slab model of the monoclinic Hf0.5Zr0.5O2 (001) surface (P21/c, free-standing, 6 cation layers), Hf and Zr in alternate planes, 2×1 cell, bare, doped with 2 N for O and 1 O vacancy per 53 Å² cell, dopants in the outermost cation layer at the face with the lower vacuum level before doping
functional: one-shot HSE06 on r²SCAN+rVV10 orbitals and geometries
remark: not checked against measurements; the k-mesh can miss a band edge
ionisation energy (face with the higher vacuum level before doping): 8.50 eV
ionisation energy (face with the lower vacuum level before doping): 7.44 eV
electron affinity (face with the higher vacuum level before doping): 3.68 eV
electron affinity (face with the lower vacuum level before doping): 2.61 eV
calculated band gap (counting any surface states): 4.83 eV

free-standing HfO2 slab (parent phase: polar orthorhombic Pca21, orientation: (001), cation layers: 6), polar axis [001], 2 H2O added to each side of the 26 Å² surface cell, positive and negative refer to the as-cut polarization
functional: HSE06 on r²SCAN+rVV10 geometries
remark: not checked against measurements; the film left that phase as it relaxed, and what it became depends on the search; sensitive to the arrangement of H; the k-mesh can miss a band edge
ionisation energy (polarization's positive face): 5.57 eV
ionisation energy (polarization's negative face): 6.03 eV